Calculated properties

We ran GLLB-SC on Mg3SeTe2 [P63mc] and found that its hole mass (harmonic mean over directions) is 0.718 m_e.

When BaPbTi2O6 [P4/mmm, no. 123] (on the lattice of SrPbTi2O6) is calculated with DFT (PBE) (remark: doubtful), the hole mass (harmonic mean over directions) is 0.865 m_e.

When WMoO6 [P2_1/m, no. 11] (+2% biaxial strain in the (001) plane) is calculated with WC, the hole mass (harmonic mean over directions) is 1.781 m_e.

When low-temperature Li3AsO4 (+2.4% uniaxial strain along [001]) is calculated with DFT (PBEsol), the hole mass (harmonic mean over directions) is 2.907 m_e, the energy relative to the unstrained cell is 1.884 meV/atom and the uniaxial stress, positive in tension is 2.486 GPa.

When InGaAl5As7 [Cm, no. 8] (+1% uniaxial strain along [010]) is calculated with vdW-DF-C09, the hole mass (harmonic mean over directions) is 0.178 m_e.

When LaLuAl2O6 [I-42m, no. 121] (+2% biaxial strain in the (001) plane) is calculated with DFT (PBEsol) (remark: doubtful), the hole mass (harmonic mean over directions) is 1.148 m_e.

When Zr8O13 [R-3, no. 148] is calculated with AM05, the hole mass (harmonic mean over directions) is 0.653 m_e.

We ran BLYP on CaMgOS [Cm, no. 8] and found that its hole mass (harmonic mean over directions) is 1.130 m_e.

When MgCdGa4O8 [F-43m, no. 216] (+2% uniaxial strain along [110], other dimensions held) is calculated with DFT (PBEsol) (remark: doubtful), the hole mass (harmonic mean over directions) is 2.901 m_e.

We ran DFT (PBE) on beta-TaNO [P21/c] (+3% uniaxial strain along [100]) (remark: doubtful) and found that its hole mass (harmonic mean over directions) is 1.163 m_e.

When HfZrO4 [I41/a] (+3% biaxial strain in the (001) plane, other dimensions held) is calculated with TPSS (remark: doubtful), the hole mass (harmonic mean over directions) is 1.392 m_e.

We ran DFT (PBEsol) on GaNbC2 [P63mc] (+1.5% biaxial strain in the (11-20) plane) (remark: doubtful: the gap is so narrow that the bands may be inverted) and found that its hole mass (harmonic mean over directions) is 0.776 m_e.